{"formula": "rhombohedral MgS2C2O6F6", "sg": "R-3", "xc": "SevenNet-l3i5+D3(BJ) (machine-learned potential)", "ΔH_f [eV atom⁻¹]": -1.70}
{"formula": "tetragonal Zr3GeO8", "sg": "I-42m", "case": "substitutional Li impurity at the Zr site (8-fold site), sublattice concentration 1/6", "xc": "HSE06 hybrid DFT", "calculated maximum bandgap in the neighbourhood of the Fermi energy [eV]": 3.700, "calculated ε(lowest unoccupied) − ε(highest occupied) [eV]": 0.218, "total spin moment per cell [μB]": 3, "largest on-site spin moment [μB]": 0.598}
{"formula": "rhombohedral LaCa2N2 (11-20)", "sg": "R-3m", "case": "film thickness 3.7 Å", "xc": "TASK", "work function [eV]": 1.24}
{"formula": "β-uranium disilicide (11-20)", "sg": "P6/mmm", "case": "film thickness 6.0 Å", "observed": "USi2 (phase not stated): work function = 3 eV (thermionic emission)", "xc": "DFT-LDA", "work function [eV]": 4.07}
{"formula": "cubic MnAl (manganese aluminum)", "sg": "Pm-3m", "observed": "MnAl (τ, P4/mmm): ordered moment = 1.94 μB (for Mn)", "xc": "DFT (PBEsol)", "total spin moment per cell [μB]": 29.55, "largest on-site spin moment [μB]": 1.849}
{"formula": "orthorhombic Hg2CdSeTe2 (100)", "sg": "Imm2", "case": "film thickness 9.0 Å", "xc": "HSE06 hybrid DFT", "calculated band gap [eV]": 1.31}
{"formula": "cubic AgPt4Ca", "sg": "F-43m", "case": "neutral interstitial H atom, 24-atom host supercell, chemical potentials taken from the elemental phases", "xc": "HSE06 hybrid DFT", "remark": "doubtful: it includes the strain energy of another functional's geometry", "formation energy E_f [eV]": 0.29}
{"formula": "monoclinic Sb2Ga2STe3Se2", "sg": "Cm", "xc": "rev-vdW-DF2", "mean atomic volume [Å³/atom]": 27.2}
{"formula": "tetragonal Mg5S4Se (100)", "sg": "I4/mmm", "case": "film thickness 7.4 Å", "xc": "HISS", "electron affinity (EA) [eV]": 3.01}
{"formula": "monoclinic Zn9Ru2La3", "sg": "C2/m", "case": "substitutional Y impurity at the La site (17-fold site), sublattice concentration 1/6", "xc": "HSE06 hybrid DFT", "DOS within ~0.4 eV of E_F [states/eV per atom]": 0.515}
{"formula": "Sr2PdSn3", "sg": "Fmmm", "xc": "DFT (PBEsol)", "ΔH_f [eV atom⁻¹]": -0.67}
{"formula": "tetragonal ZnEuSbF (101)", "sg": "P4/nmm", "case": "film thickness 7.7 Å", "xc": "r2SCAN meta-GGA", "net magnetic moment μ [μ_B/atom]": 1.75}
{"formula": "monoclinic Sn5SSe4 (100)", "sg": "C2/m", "case": "film thickness 12.1 Å", "xc": "DFT (PBEsol)", "remark": "doubtful: the cells may differ in a second way, such as a distortion that only some of them made, so their differences needn't come from the stated change", "calculated direct band gap [eV]": 0.669}
{"formula": "tetragonal Al2Mo5Ti", "sg": "P-4m2", "case": "substitutional Ge impurity at the Al site, sublattice concentration 1/8", "xc": "DFT (PBEsol)", "DOS within ~0.4 eV of E_F [states/eV per atom]": 0.593}
{"formula": "rhombohedral AlNdH6", "sg": "R-3m", "xc": "DFT (PBEsol)", "net magnetic moment μ [μ_B/atom]": 0.38}
{"formula": "rhombohedral Rh4FeSi2 (0001)", "sg": "R-3m", "case": "film thickness 19.9 Å", "xc": "HSE06 hybrid DFT", "remark": "doubtful: it includes the strain energy of another functional's geometry", "E_surf [J/m^2]": 1.78}
{"formula": "NpO2", "sg": "Fm-3m", "case": "(110) surface, 5.6 Å film", "xc": "HISS", "net magnetic moment μ [μ_B/atom]": 1.00}
{"formula": "orthorhombic Ti4GeN2O", "sg": "Amm2", "xc": "r2SCAN meta-GGA", "DOS within ~0.4 eV of E_F [states/eV per atom]": 0.491}
{"formula": "monoclinic PtHfSr2O6", "sg": "C2/m", "case": "neutral O monovacancy (4-fold site), 30-atom host supercell, chemical potentials taken from the elemental phases", "xc": "DFT (PBEsol)", "formation energy E_f [eV]": 3.34}
{"formula": "tetragonal Cu5HfSc4 (110)", "sg": "P4/mmm", "case": "film thickness 9.0 Å", "xc": "DFT (PBEsol)", "DOS within ~0.2 eV of E_F [states/eV per atom]": 1.016}
{"formula": "Cr23C6", "sg": "Fm-3m", "case": "Si substituting for C, 1 in 6", "xc": "HSE03", "DOS within ~0.4 eV of E_F [states/eV per atom]": 0.606}
{"formula": "orthorhombic Ni3RhSi2 (110)", "sg": "Pmc2_1", "case": "film thickness 9.6 Å", "xc": "optPBE-vdW", "remark": "doubtful: it includes the strain energy of another functional's geometry", "E_surf [J/m^2]": 2.32}
{"formula": "rhombohedral Zn3Rh4Mg", "sg": "R-3m", "case": "neutral antisite Rh on the Mg sublattice, 32-atom host supercell", "xc": "r2SCAN meta-GGA", "remark": "doubtful: the result may have an error that comes from the set-up or the analysis", "mean radial displacement of the defect's first coordination shell (positive outward) [Å]": -0.014}
{"formula": "Ti2AlN", "sg": "P63/mmc", "case": "Na substituting for Ti, 1 in 16", "xc": "r2SCAN meta-GGA", "a-axis length [Å]": 2.995, "cell length c [Å]": 13.67, "average nearest-neighbor distance at the 3-coordinate dopant site [Å]": 2.276, "relative change in volume per atom [%]": 1.596}
{"formula": "monoclinic Al2AsN", "sg": "Cm", "xc": "HSE06 hybrid DFT", "median optical transition energy E_med [eV]": 5.855}
{"formula": "orthorhombic ThSrBr6", "sg": "Pmma", "case": "2D slab, 2L", "xc": "r2SCAN+D3(BJ)", "hole effective mass m_h* harmonically averaged over directions [mₑ]": 1.115}
{"formula": "Sc2ZrIn", "sg": "I-4m2", "case": "(100) surface, 8.7 Å film", "xc": "r2SCAN meta-GGA", "DOS within ~0.2 eV of E_F [states/eV per atom]": 1.327}
{"formula": "orthorhombic Nb4Ta3N7", "sg": "Amm2", "xc": "r2SCAN meta-GGA", "DOS within ~0.4 eV of E_F [states/eV per atom]": 0.086}
{"formula": "monoclinic Ni3PdCo2Fe6", "sg": "P2/m", "case": "substitutional Al impurity at the Co site, sublattice concentration 1/4", "xc": "DFT (PBEsol)", "DOS within ~0.4 eV of E_F [states/eV per atom]": 0.959, "spin polarization P close to the Fermi level [%]": -27.06, "total spin moment per cell [μB]": 38.3, "largest on-site spin moment [μB]": 2.607}
{"formula": "monoclinic Ag16SiGe", "sg": "C2/m", "xc": "PET-OMat-S (machine-learned potential)", "Hill-averaged shear modulus G_H [GPa]": 17.58, "Young's modulus (Voigt–Reuss–Hill average) [GPa]": 49.42, "maximum zone-centre vibrational frequency of the computational cell [cm^-1]": 161.3, "enthalpy of mixing ΔH_mix from the I4/mmm end members Ag8Ge and Ag8Si [meV per atom]": 0.203, "ν_VRH": 0.406, "longitudinal wave speed c_L in a polycrystal [km s⁻¹]": 3.404}
{"formula": "trigonal Nb2TaSiC4", "sg": "P3m1", "case": "neutral C self-interstitial, 32-atom host supercell, chemical potentials taken from the elemental phases", "xc": "LAK", "remark": "doubtful: it includes the strain energy of another functional's geometry", "formation energy E_f [eV]": 2.06}
{"formula": "monoclinic Cd3S2Te", "sg": "Cm", "case": "substitutional Mn impurity at the Cd site (next to 3 S and 1 Te), sublattice concentration 1/15", "xc": "AM05", "total spin moment per cell [μB]": 5, "largest on-site spin moment [μB]": 4.379}